Calculated properties

DFT-r2SCAN run on layered hexagonal (held flat) ZnO with uncompensated vacancies on 6.25% of the O sites, stress-free, Zn48O45 cell (remark: not checked against measurements) finished: a = 3.375 angstrom, lattice parameter c = 4.509 angstrom
DD-PBE0 run on interstitial hydrogen in amorphous indium gallium zinc oxide (In:Ga:Zn = 4:2:3), averaged over sites (remark: a learned potential made the glass; leaves out levels buried in the valence band, so may be too shallow) finished: occupied Kohn–Sham level of H with respect to the conduction-band bottom at charge -1 = -2.63 eV
B2GP-PLYP-D3(BJ)//ωB97X-D3(BJ) run on electron-impact ion-pair formation from gas-phase CoF(CO) producing CoF⁻ and CO⁺ (remark: not checked against measurements) finished: Eth (thermochemical, 0 K) = 14.98 eV
ωB97M-V/SMD//B3LYP-D4 run on Si–Si bond rupture on H₂O attack in aqueous medium (silicon represented by the cluster Si(SiH₃)₃–SiH₃), neat H₂O, direct path not via an adduct, 3 added explicit H₂O (remark: this method missed its lab check) finished: gas-phase electronic term ΔE‡_gas of the Gibbs energy of activation at 25 °C = 194.3 kJ mol⁻¹, contribution of implicit solvation to the free energy of activation at 25 °C = -78.2 kJ mol⁻¹, zero-point component ΔE_ZPE of the Gibbs activation energy at 25 °C = -3.3 kJ mol⁻¹, thermal enthalpy contribution to the Gibbs free energy of activation at 25 °C = 1.3 kJ mol⁻¹, activation entropy term −TΔS‡ at 25 °C = 41.3 kJ mol⁻¹
LAK on r2SCAN geometries run on amorphous InGaZnO₄ with a low mass density of 5.53 g cm⁻³, Zn atom (bonded to 5 O at 1.90 to 2.48 Å), sample 2, generated by quenching, no defect introduced (remark: such values missed their lab check; a learned potential made the glass) finished: ⁶⁷Zn quadrupole coupling constant (C_Q) = 34.0 MHz
DFT-r2SCAN run on amorphous multicomponent oxide with In, Ga and Zn cations in a mole ratio of 1:2:1, In atom (neighbours O at 2.10, 2.13, 2.13, 2.20, 2.26 and 2.34 Å; nearest metal Zn at 3.07 Å; 4.94 Å from the defect) at an O vacancy (charge +1; the missing O was bonded to 1 In and 2 Zn; nearest metals Zn at 1.8 Å, In at 1.8 Å, Zn at 1.9 Å, Ga at 3.5 Å and Ga at 3.7 Å) (remark: a learned potential made the glass; this form is never the stable one in HSE06) finished: s-channel spin population in the atom's projector augmented-wave sphere = 0.002 electrons, p-electron spin moment of the atom within its PAW sphere = 0.001 electrons, net spin of d character in the atom's projector augmented-wave sphere = 0.000 electrons
HSE06 ΔSCF on r2SCAN geometries run on anatase titanium dioxide in I4₁/amd, Mg dopant on a Ti site, charge -2, atom: O with 2 Ti at 1.86 to 1.87 Å and 1 Mg at 2.10 Å, 2.1 Å from the defect (remark: such values missed their lab check) finished: O 1s XPS chemical shift relative to the defect-free host = -0.51 eV
RPBE//r2SCAN+rVV10 run on RuAl (110) surface, bare before adsorption, with 4.0 × 10¹⁴ N atoms/cm² adsorbed, removal of one surface atom as Ru(g), periodic surface cell, 1.00 nm² in area (remark: not checked against measurements; an upper bound; r2SCAN+rVV10's magnetism here may be an artefact) finished: E_rem, lowest value among the sites found, any ligands sourced from the surface = 7.44 eV
DFT-r2SCAN run on β-silicon carbide, antisite C on the Si sublattice, 3C polytype, charge 0, Td symmetry, local vibrational mode: the 2nd highest of 2, 3-fold degenerate, in a phonon gap (remark: its lab check passed, but had no case like this) finished: harmonic isotope shift ν(¹³C) − ν(¹²C) for substitution of the defect C atom = -3.5 cm-1
PBEsol on r2SCAN geometries run on tungsten mononitride in Pm-3m, Si interstitial (remark: not checked against measurements) finished: solution energy of Si relative to bulk Si = -0.70 eV
DFT-PBEsol run on rock-salt MgO Σ3 (441)/(225)[1-10] asymmetric tilt grain boundary (remark: not checked against measurements) finished: grain boundary formation energy = 1.660 J/m2
one-shot HSE06 on r2SCAN+rVV10 orbitals and geometries run on a free-standing (110) film of 8 cation layers cut from monoclinic (P21/c) ZrO2, with 3 × (O added as a peroxide) on each face per 39 Å² cell (remark: not checked against measurements; the k-mesh can miss a band edge) finished: electron affinity from the bulk CBM, averaged over both surfaces = 3.31 eV